DFT results

HSE06 gives a nitrogen–strontium defect pair (N_O–Sr_Hf) in orthorhombic hafnium(IV) oxide (HfO2) (space group Pca2_1) (charge 0, spin 1/2, on the O site with 3 Hf at a mean 2.10 Å, about C1 symmetry, nucleus: N with 1 O at 1.38 Å, 2 Hf at 2.16 to 2.17 Å and 1 Sr at 2.71 Å, part of the defect and with the most spin) (remark: the electron may be partly the host's own) a p-orbital spin population in the atom's PAW sphere of 0.508 electrons.

LAK ΔSCF on r²SCAN geometries gives an In atom (with a share of the trapped electrons; neighbours O at 2.12, 2.19, 2.26, 2.36 and 2.52 Å; nearest metal In at 3.26 Å; 2.86 Å from the defect) at interstitial H (charge -1; as a hydroxyl; nearest metals In at 2.5 Å, In at 2.7 Å, In at 2.9 Å, In at 2.9 Å and In at 3.1 Å) in amorphous In2O3 (remark: not checked against measurements; a learned potential made the glass; the structure isn't a minimum in HSE06; it may ionize in a larger cell; metals trap two of the electrons, and in HSE06 such forms are almost never as stable as charge +1; without the cell's charged background, about 0.2 eV higher per unit of positive charge) a XPS chemical shift ΔEb of the In 3d level relative to its mean in the defect-free film of -0.84 eV.

RPBE on r²SCAN geometries predicts that antimony incorporated on the silicon sublattice (Sb_Si) in orthorhombic titanium disilicide (TiSi2) (space group Fddd) (remark: not checked against measurements) has a defect formation energy of dissolved Sb, chemical potentials fixed by bulk Sb and bulk Si of 1.14 eV.

optB88-vdW//rev-vdW-DF2 predicts that Zr(CH3)F3 on aluminum-terminated D0₂₃-structured ZrAl3(110) (remark: the same calculation in rev-vdW-DF2 missed its lab check) has a formation energy w.r.t. Zr(s) + CH4(g) + HF(g) + H2(g) of -6.60 eV.

HSE06-D3(BJ)//r²SCAN+rVV10 gives the reaction O-AsCl2* + H2O → O-AsCl(OH)* + HCl (co-reactant's ligand exchange; following O-H* + AsCl3 → O-AsCl2* + HCl; the grafted As is bonded to one O of the surface) on (101) face of α-cristobalite (SiO2) bearing 4.9 single silanols (≡Si–OH) per square nanometre (simulation cell of area 1.63 nm²) a lowest unoccupied energy level of the product slab with respect to vacuum, without any gaseous by-product of -1.86 eV.

PBEsol predicts that Ru on the Si site at the (011) twin boundary in MnP-type NiSi (solute coverage of 1.51 nm⁻²) (remark: not checked against measurements) has a segregation energy at the most favorable site relative to the corresponding bulk NiSi site, negative if segregating of -0.15 eV.

r2SCAN predicts that Au on Ga's site in beta-Ga2O3 (space group C2/m) (on the Ga site with 6 O neighbours at a mean 2.00 Å, net spin 1 μB at charge -1 and 0 μB at charge -2) (remark: it has rearranged away from the named sites; one vibration describes it poorly; the host also self-traps holes; from an extrapolated curve; such barriers missed their lab check, and real ones can be far lower) has a Marcus-theory energy barrier to hole capture, initial charge -2 of 0.21 eV.

optB88-vdW//rev-vdW-DF2 predicts that SiF2N(CH3)2 on ZrSi2(021) (axes c < a < b), Si termination (remark: the same calculation in rev-vdW-DF2 missed its lab check) has a formation energy, gas references CH4, NH3, SiH4, HF and H2 of -2.49 eV.

rev-vdW-DF2 gives HCOOH* dissociation to HCOO* + H* on CH2CHCH2/Mo(110) with 2.7 CH2CHCH2 species/nm² (A = 1.12 nm²) (remark: this method missed its lab check on clean surfaces' barriers; further bonds break past the saddle) a forward activation barrier from the adsorbed reactant of 0.38 eV, an Ea,rev (from separately adsorbed products) of 1.66 eV and a change in apparent activation energy relative to the clean surface, both measured from the gas phase of -0.04 eV.

DD-RSH-CAM predicts that tungsten in an interstitial position (W_i) in cubic Ga3AlP4 (space group P-43m) (alloy with ordered site occupancies) (remark: a lower state may be missing; this method missed its lab check on levels) has a 300 K emission peak width (FWHM) for capture of a VBM hole by the 0 charge state of 0.22 eV.

harmonic transition-state theory on optB88-vdW//rev-vdW-DF2 gives the surface reaction CHC(O)CCHO(ads) + O(ads) → CC(O)CCHO(ads) + OH(ads) on Ir(100) (remark: the same calculation in rev-vdW-DF2 missed its lab check on barriers; a lower minimum lies just before the saddle) a common logarithm of the rate constant of the forward reaction in s⁻¹ per site, at 200 °C and unit coverages of 6.0, a common logarithm of the rate constant of the forward reaction in s⁻¹ per site, at 300 °C and unit coverages of 7.2 and a common logarithm of the rate constant of the forward reaction in s⁻¹ per site, at 400 °C and unit coverages of 8.0.

ωB97M-V//r²SCAN+rVV10 predicts that the reaction Sn(OCH3)* + F* + Si(CH3)3(OCH3)(g) → Sn(OCH3)2* + SiF(CH3)3(g) at a top Sn atom (originally bonded to 6 F) on SnF4(001) (cell area 1.65 nm²) (remark: not checked against measurements) has a reaction energy of the ligand's uptake of -0.39 eV.